Simulation summary

compound	case	theory	result
aqueous [Ru(N2H4)(H2O)5]³⁺	octahedral, doublet, ligand bound by 1 amine N; ligand, in any protonation state: hydrazine	ωB97M-V/SMD//B3LYP-D4 with no outer waters	net atomic charge of ruthenium from intrinsic atomic orbitals 1.39 e; IAO fragment charge of the N2H4 ligand 0.46 e; mean IAO charge of the aqua ligands 0.23 e; most positive IAO partial charge among the hydrogen atoms 0.458 e; spin population on Ru 0.94
[Ru(C6H12NO4)(H2O)2]²⁺ dissolved in water	octahedral, doublet, ligand bound by 2 alcohol OH, 1 amine N and 1 carboxyl O, protonated at coordinated alcohol O ×2; ligand, in any protonation state: bicinate	ωB97M-V/SMD//B3LYP-D4 with no outer waters	net atomic charge of ruthenium from intrinsic atomic orbitals 1.31 e; intrinsic atomic orbital charge on the bicinate ligand 0.30 e; mean IAO charge of the aqua ligands 0.19 e; most positive IAO partial charge among the hydrogen atoms 0.449 e; spin population on Ru 0.91
aqueous [RuO(H2O)5]²⁺	octahedral, triplet	ωB97M-V/SMD//B3LYP-D4 with no outer waters	net atomic charge of ruthenium from intrinsic atomic orbitals 1.47 e; oxo ligand charge (IAO) -0.54 e; mean IAO charge of the aqua ligands 0.21 e; most positive IAO partial charge among the hydrogen atoms 0.452 e; spin population on Ru 1.12
[Ru(C5H8NO2)(H2O)4]²⁺ dissolved in water	octahedral, doublet, ligand bound by 1 amine N and 1 carboxyl O; ligand, in any protonation state: L-prolinate	ωB97M-V/SMD//B3LYP-D4 with no outer waters	net atomic charge of ruthenium from intrinsic atomic orbitals 1.34 e; intrinsic atomic orbital charge on the L-prolinate ligand -0.23 e; mean IAO charge of the aqua ligands 0.22 e; most positive IAO partial charge among the hydrogen atoms 0.454 e; spin population on Ru 0.91
[Ru(C2H3O2)(H2O)5]+ in aqueous media	octahedral, singlet, ligand bound by 1 carboxyl O; ligand, in any protonation state: acetate	ωB97M-V/SMD//B3LYP-D4 with no outer waters	net atomic charge of ruthenium from intrinsic atomic orbitals 0.91 e; intrinsic atomic orbital charge on the acetate ligand -0.66 e; mean IAO charge of the aqua ligands 0.15 e; most positive IAO partial charge among the hydrogen atoms 0.434 e
aqueous species RuF3(H2O)3⁻	singlet octahedral complex	ωB97M-V/SMD//B3LYP-D4 with no outer waters	net atomic charge of ruthenium from intrinsic atomic orbitals 0.98 e; average F ligand charge (IAO) -0.78 e; mean IAO charge of the aqua ligands 0.12 e; most positive IAO partial charge among the hydrogen atoms 0.429 e